Calculated properties

At the the study of a defect (r²SCAN, against HSE06's band edges) level, Na on Ca's site in orthorhombic CaTiO3 (Pnma) shows a defect formation energy E_f (E_F at midgap, most favorable chemical potentials) of 0.31 eV and a defect formation energy at mid-gap on the lowest-energy site under the most favorable growth conditions of 0.31 eV.